DFT results

| Compound | Space group | System | Functional | Remark | Result |
|---|---|---|---|---|---|
| rutile GeO2 | - | technetium-for-germanium substitution, charge +2, spin 1/2, about D2h symmetry, nucleus: O with 3 Ge at 1.87 to 1.92 Å, 4.4 Å from the atom with the most spin, mean of 8 alike | PBEsol on HSE06 geometries | - | isotropic ¹⁷O hyperfine constant A_iso -0.58 MHz; ¹⁷O anisotropic HFCC A_aniso (A∥ = A_iso + 2A_aniso) -0.67 MHz; ¹⁷O quadrupolar coupling constant CQ 7.65 MHz; spin density integrated over the atom's Voronoi cell 0.003 electrons |
| ordered Hf0.5Zr0.5O2 | Pc, #7 | aluminum-tungsten pair (Al_Zr–W_Hf), polar orthorhombic phase, Hf and Zr in alternate (001) planes, charge +2, spin 1/2, about C1 symmetry, nucleus: O with 1 Al at 1.99 Å, 1 Zr at 2.06 Å and 1 Hf at 2.16 Å, 2.35 Å from the atom with the most spin | DFT-HSE06 | - | isotropic ¹⁷O hyperfine constant A_iso -38.2 MHz; ¹⁷O anisotropic HFCC A_aniso (A∥ = A_iso + 2A_aniso) -30.8 MHz; ¹⁷O quadrupolar coupling constant CQ -2.20 MHz; η_EFG 0.56; spin density integrated over the atom's Voronoi cell 0.184 electrons; Ns↑ − Ns↓ in the atom's PAW sphere 0.006 electrons |
| quartz (SiO2) | P3221, #154 | sulfur-vacancy pair (S_O–Vac_O), charge +1, spin 1/2, about C1 symmetry, nucleus: O with 2 Si at 1.61 Å, 1.61 Å from the atom with the most spin | DFT-HSE06 | this charge is never the stable one | isotropic ¹⁷O hyperfine constant A_iso -51.2 MHz; ¹⁷O anisotropic HFCC A_aniso (A∥ = A_iso + 2A_aniso) -7.99 MHz; ¹⁷O quadrupolar coupling constant CQ -5.31 MHz; η_EFG 0.10; spin density integrated over the atom's Voronoi cell 0.052 electrons; Ns↑ − Ns↓ in the atom's PAW sphere 0.006 electrons |
| HfSiO4 | I41/amd, #141 | aluminum-titanium pair (Al_Si–Ti_Hf), charge +1, spin 1, about C1 symmetry, nucleus: O with 1 Al at 1.80 Å and 2 Hf at 2.20 to 2.36 Å, with the most spin | DFT-HSE06 | - | isotropic ¹⁷O hyperfine constant A_iso -23.7 MHz; ¹⁷O anisotropic HFCC A_aniso (A∥ = A_iso + 2A_aniso) -62.5 MHz; ¹⁷O quadrupolar coupling constant CQ -14.4 MHz; η_EFG 0.19; spin density integrated over the atom's Voronoi cell 0.840 electrons; Ns↑ − Ns↓ in the atom's PAW sphere 0.012 electrons |
| zircon (ZrSiO4) | - | nitrogen-for-oxygen substitution, charge +2, spin 1/2, about C1 symmetry, nucleus: O with 1 Si at 1.60 Å and 2 Zr at 2.16 to 2.32 Å, 2.8 Å from the atom with the most spin | r2SCAN on HSE06 geometries | a lower, rearranged state exists; in a test radical the isotropic part was over 25% off the all-electron value | isotropic ¹⁷O hyperfine constant A_iso -4.99 MHz; ¹⁷O anisotropic HFCC A_aniso (A∥ = A_iso + 2A_aniso) -5.56 MHz |
| monoclinic HfO2 | - | barium-sulfur pair (Ba_Hf–S_O), charge +1, spin 1/2, on the O site with 3 Hf at a mean 2.08 Å, about C1 symmetry, nucleus: O with 1 S at 1.66 Å, 2 Hf at 2.19 to 2.27 Å and 1 Ba at 2.59 Å, 1.66 Å from the atom with the most spin | DD-PBE0 on HSE06 geometries | this charge is never the stable one | isotropic ¹⁷O hyperfine constant A_iso -21.7 MHz; ¹⁷O anisotropic HFCC A_aniso (A∥ = A_iso + 2A_aniso) -21.3 MHz; ¹⁷O quadrupolar coupling constant CQ -7.83 MHz; spin density integrated over the atom's Voronoi cell 0.119 electrons |
| β-Ga2O3 | C2/m, #12 | tin-oxygen pair (Sn_Ga–O_i), charge 0, spin 1/2, on the Ga site with 6 O at a mean 2.00 Å, about C1 symmetry, nucleus: O with 3 Ga at 1.84 to 1.93 Å, 2.15 Å from the atom with the most spin | PBEsol on HSE06 geometries | this charge is never the stable one | isotropic ¹⁷O hyperfine constant A_iso -46.8 MHz; ¹⁷O anisotropic HFCC A_aniso (A∥ = A_iso + 2A_aniso) -33.0 MHz; ¹⁷O quadrupolar coupling constant CQ 3.43 MHz; spin density integrated over the atom's Voronoi cell 0.197 electrons |
| alpha-Al2O3 | - | carbon-gallium pair (C_O–Ga_Al), charge +3, spin 1/2, about C1 symmetry, nucleus: O with 4 Al at 1.85 to 2.01 Å, 2.49 Å from the atom with the most spin | r2SCAN on HSE06 geometries | in a test radical the isotropic part was over 25% off the all-electron value | isotropic ¹⁷O hyperfine constant A_iso -20.5 MHz; ¹⁷O anisotropic HFCC A_aniso (A∥ = A_iso + 2A_aniso) -7.62 MHz |
| MgO | - | niobium-for-magnesium substitution, charge +1, spin 1, about D4h symmetry, nucleus: O with 1 Nb at 2.11 Å and 5 Mg at 2.12 to 2.15 Å, 2.11 Å from the atom with the most spin, mean of 4 alike | DD-PBE0 on HSE06 geometries | - | isotropic ¹⁷O hyperfine constant A_iso 0.00 MHz; ¹⁷O anisotropic HFCC A_aniso (A∥ = A_iso + 2A_aniso) -3.70 MHz; ¹⁷O quadrupolar coupling constant CQ 1.12 MHz; spin density integrated over the atom's Voronoi cell 0.057 electrons |
| rutile TiO2 | P42/mnm, #136 | fluorine-magnesium pair (F_O–Mg_Ti), charge 0, spin 1/2, about C1 symmetry, nucleus: O with 3 Ti at 1.93 to 2.00 Å, 2.71 Å from the atom with the most spin, mean of 2 alike | r2SCAN on HSE06 geometries | this charge is never the stable one; in a test radical the isotropic part was over 25% off the all-electron value | isotropic ¹⁷O hyperfine constant A_iso -4.97 MHz; ¹⁷O anisotropic HFCC A_aniso (A∥ = A_iso + 2A_aniso) -5.17 MHz |
| A-type La2O3 | - | silicon-vacancy pair (Si_La–Vac_O), charge 0, spin 1/2, on the O site with 4 La at a mean 2.39 Å, about Cs symmetry, nucleus: O with 4 La at 2.36 to 2.41 Å, 4.66 Å from the atom with the most spin | PBEsol on HSE06 geometries | this charge is never the stable one | isotropic ¹⁷O hyperfine constant A_iso -0.79 MHz; ¹⁷O anisotropic HFCC A_aniso (A∥ = A_iso + 2A_aniso) -1.68 MHz; spin density integrated over the atom's Voronoi cell 0.029 electrons |
| bixbyite Y2O3 | - | antimony-for-yttrium substitution, charge -3, spin 1/2, on the Y site with 6 O at a mean 2.28 Å, about C2 symmetry, nucleus: O with 3 Y at 2.12 to 2.19 Å, 3.32 Å from the atom with the most spin, mean of 2 alike | PBEsol on HSE06 geometries | this charge is never the stable one | isotropic ¹⁷O hyperfine constant A_iso -3.79 MHz; ¹⁷O anisotropic HFCC A_aniso (A∥ = A_iso + 2A_aniso) -0.85 MHz; spin density integrated over the atom's Voronoi cell 0.010 electrons |
| monoclinic ZrO2 | P21/c | Al on Zr's site next to F on O's site, charge +1, spin 1/2, on the O site with 3 Zr at a mean 2.09 Å, about C1 symmetry, nucleus: O with 3 Zr at 2.05 to 2.17 Å, 2.74 Å from the atom with the most spin | PBEsol on HSE06 geometries | a lower, rearranged state exists | isotropic ¹⁷O hyperfine constant A_iso -4.95 MHz; ¹⁷O anisotropic HFCC A_aniso (A∥ = A_iso + 2A_aniso) -11.9 MHz; ¹⁷O quadrupolar coupling constant CQ -0.92 MHz; spin density integrated over the atom's Voronoi cell 0.077 electrons |
| rutile SnO2 | P42/mnm | Ca on Sn's site, charge +1, spin 3/2, about Cs symmetry, nucleus: O with 2 Sn at 2.13 to 2.14 Å and 1 Ca at 2.32 Å, with the most spin, mean of 3 alike | DD-PBE0 on HSE06 geometries | the ground state is unsure | isotropic ¹⁷O hyperfine constant A_iso -15.9 MHz; ¹⁷O anisotropic HFCC A_aniso (A∥ = A_iso + 2A_aniso) -43.3 MHz; ¹⁷O quadrupolar coupling constant CQ -14.0 MHz; spin density integrated over the atom's Voronoi cell 0.883 electrons |
| h-BN | P63/mmc, #194 | oxygen-silicon pair (O_N–Si_B), at the measured lattice, charge +1, spin 1/2, about Cs symmetry, nucleus: O with 2 B at 1.47 Å and 1 Si at 1.75 Å, part of the defect, 1.75 Å from the atom with the most spin | PBEsol on HSE06 geometries | - | isotropic ¹⁷O hyperfine constant A_iso -74.0 MHz; ¹⁷O anisotropic HFCC A_aniso (A∥ = A_iso + 2A_aniso) -9.66 MHz; ¹⁷O quadrupolar coupling constant CQ 4.66 MHz; spin density integrated over the atom's Voronoi cell 0.072 electrons |
| wurtzite ZnO | P63mc | Cu on Zn's site next to Sn on Zn's site, charge +2, spin 1/2, about C1 symmetry, nucleus: O with 4 Zn at 1.96 to 1.98 Å, 4.88 Å from the atom with the most spin | DD-PBE0 on HSE06 geometries | - | isotropic ¹⁷O hyperfine constant A_iso -1.54 MHz; ¹⁷O anisotropic HFCC A_aniso (A∥ = A_iso + 2A_aniso) -0.70 MHz; ¹⁷O quadrupolar coupling constant CQ -0.26 MHz; spin density integrated over the atom's Voronoi cell 0.004 electrons |
| zinc-blende Si0.5Ge0.5 | - | phosphorus-oxygen pair (P_Ge–O_i), an ordered alloy, charge 0, spin 1/2, about Cs symmetry, nucleus: O with 1 P at 1.59 Å and 1 Si at 1.64 Å, part of the defect, 1.59 Å from the atom with the most spin | DD-PBE0 on HSE06 geometries | this charge is never the stable one; probably depends on the cell's size; sensitive to the k-mesh | isotropic ¹⁷O hyperfine constant A_iso -29.8 MHz; ¹⁷O anisotropic HFCC A_aniso (A∥ = A_iso + 2A_aniso) -0.18 MHz; ¹⁷O quadrupolar coupling constant CQ -7.76 MHz; spin density integrated over the atom's Voronoi cell 0.024 electrons |
| tetragonal SrTiO3 | I4/mcm, #140 | platinum-for-titanium substitution, charge +1, spin 1/2, about C1 symmetry, nucleus: O with 1 Pt at 1.93 Å, 1 Ti at 2.07 Å and 3 Sr at 2.64 to 2.78 Å, 1.93 Å from the atom with the most spin | PBEsol on HSE06 geometries | some of the distortion may be the host's own | isotropic ¹⁷O hyperfine constant A_iso -4.19 MHz; ¹⁷O anisotropic HFCC A_aniso (A∥ = A_iso + 2A_aniso) -19.7 MHz; ¹⁷O quadrupolar coupling constant CQ -6.58 MHz; spin density integrated over the atom's Voronoi cell 0.132 electrons |